First-principles data

(001)-oriented Rh₂Pd₁₃ surface in P1̄, t_film = 7.6 Å
functional: HISS
mean density of states in a window of roughly ±0.2 eV centred on EF: 0.377 states/eV per atom
spin polarization ratio near the Fermi energy: -54.73 %
maximum local spin moment: 1.814 Bohr magnetons

CsAuF₆ (cesium hexafluoroaurate) in R3̄, (112̄0)-oriented surface, t_film = 8.0 Å
functional: r2SCAN+SOC
remark: doubtful: it includes the strain energy of another functional's geometry
E_surf: 0.10 J m-2

(010)-oriented TiW₂NbO₈ surface in Imm2, t_film = 3.4 Å
functional: MACE-MPA-0 (machine-learned potential)
E_surf: 0.83 J m-2

Tl₂MnSnTe₄ in I4̄2m, neutral tellurium on the tin site (Te_Sn), supercell size: 32 atoms
functional: PBEsol+DMFT
remark: not the ground state
largest long-lived d-shell local moment in the paramagnetic state: 4.795 Bohr magnetons
largest unscreened (instantaneous) d-shell local moment: 4.817 Bohr magnetons

AuCu in Pm-3m, (110) surface, 8.6 Å film
functional: r²SCAN
vacuum work function: 4.94 eV

(100)-oriented ZrIrPtZn surface in I4̄m2, t_film = 10.2 Å
functional: GGA-PBEsol
E_surf: 2.32 J m-2

In₂Al₃BAs₆ in Cm, gallium substitutional on indium (Ga_In) (site 2 of 2), 1 of 6 replaced
functional: r²SCAN
lattice parameter a: 13.29 angstrom
lattice constant b: 3.983 angstrom
c-axis lattice parameter: 11.38 angstrom
doped-site bond distance d_avg, averaged over the 4 nearest neighbours: 2.453 angstrom
relative change in mean atomic volume: -1.321 %

Y5Sc4In4 in I4/m, (101) surface, 8.8 Å film
functional: r²SCAN
E_surf: 1.23 J m-2

(100)-oriented BaMgIn₃ surface in I4̄m2, t_film = 7.2 Å
functional: vdW-DF-C09
mean density of states in a window of roughly ±0.2 eV centred on EF: 0.813 states/eV per atom

(100)-oriented NbPt₃ surface in Pmmn, t_film = 4.6 Å
functional: r2SCAN+SOC
E_surf: 1.93 J m-2

Mo₂N₃ in Cm
functional: r²SCAN
mean atomic volume: 10.8 A^3/atom

CsYCdBr₆ in P312
functional: SOGGA
remark: doubtful
mh* (harmonic average over directions): 4.603 m_e

Pb₄Hf₂Ti₂SeO₁₁ in P1, two widely spaced dopants
functional: HSE
calculated largest gap near EF: 3.704 eV
calculated HOMO-LUMO energy gap ΔEHL: 3.704 eV

(100)-oriented Pu₂Pd₂In surface in P4/mbm, t_film = 3.7 Å
functional: r²SCAN
remark: not the ground state
magnetic moment: 2.27 μB per atom

(110)-oriented Rh₅Pt₃ surface in P4/mmm, t_film = 9.6 Å
functional: r²SCAN
vacuum work function: 5.36 eV

(010)-oriented MnFe₂Ga surface in Immm, t_film = 8.0 Å
functional: GGA-PBEsol
E_surf: 2.27 J m-2